Calculations on the reaction Hf(NMe2)4 → Hf(NMe2)3* + NMe2* (Hf(NMe2)4 = tetrakis(dimethylamido)hafnium) at a full inhibitor layer of butyl(dimethylamino)dimethylsilane (bound by SiMe2(nBu)(NMe2) → SiC8H20N* + ½ H2; 1.3 per nm²) on bare copper(111) (1.48 nm² cell) with r²SCAN+rVV10 (remark: an unconfirmed saddle; the inhibitors move aside, over an unknown barrier) yield a Bader partial charge on the reacting Hf atom in the transition-state structure of 2.27 e and a Bader partial charge on the reacting N atom in the transition-state structure of -1.15 e. With r²SCAN+rVV10, we obtain for the ligand transfer Cl* + Hhfac → hfac* + HCl, which hands hfac to a top Hf atom (originally bonded to 4 O and 3 Cl) on chlorinated monoclinic HfO2(-111), with 9.2 Cl per nm² (1.31 nm² cell) (remark: includes the strain of a crowded layer; the saddle may be that of another motion) a net Bader charge on the reacting Hf atom at the saddle point of 2.69 e, a net Bader charge on the reacting Cl atom at the saddle point of -0.43 e and a net Bader charge on the reacting H atom at the saddle point of 0.40 e.